{"formula": "K4PbO4", "sg": "P-1, No. 2", "xc": "r²SCAN", "gap slope with pressure [meV/GPa]": 25.4, "calculated gap slope with log volume [eV]": -0.88, "calculated least direct gap slope with log volume [eV]": -1.00, "hydrostatic bulk modulus [GPa]": 34.5}
{"formula": "Bi4V2O11", "sg": "P1", "xc": "r²SCAN", "gap slope with pressure [meV/GPa]": -70.2, "calculated gap slope with log volume [eV]": 1.85, "hydrostatic bulk modulus [GPa]": 26.3}
{"formula": "β-NiC2O4", "xc": "r²SCAN+U", "gap slope with pressure [meV/GPa]": -35.4, "calculated gap slope with log volume [eV]": 2.00, "calculated least direct gap slope with log volume [eV]": 2.17, "log moment slope with log volume": 0.00, "hydrostatic bulk modulus [GPa]": 56.6}
{"formula": "RbAl(SO4)2", "sg": "P-3m1", "xc": "r²SCAN", "gap slope with pressure [meV/GPa]": 143, "calculated gap slope with log volume [eV]": -4.30, "calculated least direct gap slope with log volume [eV]": -4.33, "hydrostatic bulk modulus [GPa]": 29.9}